DFT results

We ran r2SCAN+rVV10 on C14H18HgI2N2 (P-1) and found that its electron occupation of the 2p subshell per carbon atom is 2.9, its occupied C 2p band center relative to the valence band maximum is -4.64 eV, its electron occupation of the 5p subshell per iodine atom is 5.5 and its occupied I 5p band center relative to the valence band maximum is -0.70 eV.

When YSc2MgN (P4/mmm) is calculated with r2SCAN meta-GGA, the average Bader volume of Y is 19.5 Å³, the average Bader volume of Sc is 16.2 Å³, the average Bader volume of Mg is 31.5 Å³ and the average Bader volume of N is 16.4 Å³.

We ran r2SCAN+U+rVV10 on ScInVCl6 (P-31c) and found that its average Bader volume of Sc is 9.6 Å³, its average Bader volume of In is 31.4 Å³, its average Bader volume of V is 11.3 Å³ and its average Bader volume of Cl is 31.2 Å³.

When CsVOCl4 (C2) is calculated with r2SCAN+rVV10, the elastic stiffness C46 is -0.4 GPa.